Simulation summary

vdW-DF-cx predicts that GeTi3O8 (No. 5) (remark: doubtful: it includes the strain energy of another functional's geometry) has an energy of formation of -2.65 eV per atom.
r²SCAN gives YSc2In2N5 (No. 160) an energy of formation of -1.20 eV per atom.
GGA-PBEsol gives InCrBr3 (P21/c) an energy of formation of -0.71 eV per atom.
GGA-PBEsol gives La2FeAlO6 (No. 123) an energy of formation of -2.93 eV per atom.
GGA-PBE gives TiSi3O8 (No. 187) (P-6m2 order with 30% unlike pairs) (remark: doubtful: it includes the strain energy of another functional's geometry) an energy of formation of -2.77 eV per atom.
GGA-PBE gives a nanosheet of ScSbTe3 an energy of formation of -0.65 eV per atom.
GGA-PBE predicts that purple plague (Al2Au) (No. 225) has an energy of formation of -0.44 eV per atom. In the lab, it shows a formation enthalpy of -30.2 kcal/mol, or -0.437 eV/atom (298 K).
LDA predicts that Ga2NBr (No. 187) (remark: doubtful: it includes the strain energy of another functional's geometry) has an energy of formation of -0.44 eV per atom.
MACE-MPA-0 (machine-learned potential) predicts that Ba4CaSn5O15 (P4/mmm) has an energy of formation of -2.31 eV per atom.
GGA-PBE predicts that ordered PtNiGe0.5Si1.5 (No. 6) (remark: doubtful: it includes the strain energy of another functional's geometry) has an energy of formation of -0.49 eV per atom.
PW91 gives PbFe2HfO6 (No. 146) (remark: doubtful: it includes the strain energy of another functional's geometry) an energy of formation of -1.96 eV per atom.
SevenNet-l3i5 (machine-learned potential) predicts that Sb4PO4Cl (No. 12) has an energy of formation of -0.91 eV per atom.
GGA-PBEsol predicts that HfMn (No. 221) has an energy of formation of -0.14 eV per atom.
GGA-PBE predicts that ordered RuSn0.25Si0.75 (No. 146) (remark: doubtful: it includes the strain energy of another functional's geometry) has an energy of formation of -0.38 eV per atom.
GGA-PBE predicts that Ba3SrTa2O9 (P63/mmc) (remark: doubtful: it includes the strain energy of another functional's geometry) has an energy of formation of -2.98 eV per atom.
MACE-MPA-0 (machine-learned potential) gives HgS (No. 194) an energy of formation of 0.12 eV per atom. Measurements on HgS (P3121) find a formation enthalpy of -58.2 kJ/mol (298 K, red form).
SevenNet-l3i5+D3(BJ) (machine-learned potential) gives Ta2O5 (Pbam) an energy of formation of -2.72 eV per atom. When Ta2O5 (phase not stated) is measured, the formation enthalpy is -2040 kJ/mol (298 K).
MACE-MPA-0+D3(BJ) (machine-learned potential) predicts that SrLaZnNbO6 (No. 216) has an energy of formation of -2.84 eV per atom.
MACE-MPA-0 (machine-learned potential) predicts that YScAlN3 (No. 107) has an energy of formation of -1.39 eV per atom.
LDA predicts that BaAl2TiO6 (R32) has an energy of formation of -3.07 eV per atom.
GGA-PBE gives H3AlS3 (No. 19) an energy of formation of -0.43 eV per atom.
PET-OMat-S (machine-learned potential) predicts that Zr2RuN3 (No. 164) has an energy of formation of -1.10 eV per atom.
GGA-PBEsol gives Pb2ZrSnO6 (No. 99) an energy of formation of -2.03 eV per atom.
optB88-vdW predicts that PtSSe (P63mc) has an energy of formation of 0.02 eV per atom.
GGA-PBEsol gives RhCoAl2 (No. 123) an energy of formation of -0.83 eV per atom.
PET-OMAD-S (machine-learned potential) predicts that PbCdS2 (No. 187) (remark: doubtful: it includes the strain energy of another functional's geometry) has an energy of formation of -0.31 eV per atom.
LDA predicts that ScGaN2 (P4/mmm) has an energy of formation of -1.46 eV per atom.
SevenNet-0+D3(BJ) (machine-learned potential) gives BiGaO3 (R-3) (remark: doubtful: it relaxed to a cell whose proportions differ from the given one's by over 8%) an energy of formation of -1.56 eV per atom.
SCAN predicts that CuPt-ordered In0.5Ga0.5As (No. 160) (remark: doubtful: it includes the strain energy of another functional's geometry) has an energy of formation of -0.31 eV per atom.
GGA-PBE gives Li2NbBiO6 (No. 146) an energy of formation of -1.79 eV per atom.
vdW-DF-C09 gives Hf2ZrSSe5 (No. 156) an energy of formation of -1.47 eV per atom.
PBE+U gives In4Fe2O9 (No. 55) an energy of formation of -1.65 eV per atom.